lithium barium fluoride (LiBaF3) (#221) | DFT (r2SCAN) | electronic permittivity 2.50 | lowest optical vibration at Γ 138 cm⁻¹ | highest vibration at Γ, with the longitudinal shift 500 cm⁻¹ | mean frequency of the polar vibrations 146 cm⁻¹